Computed values

Crystal	Space group	Method	Result
ZrCoPd2	Pm	r2SCAN meta-GGA	cohesive energy 5.21 eV/atom; states at Fermi level 0.44 per eV per atom
Mg2Al2O5	P-1	r2SCAN meta-GGA	cohesive energy 5.91 eV/atom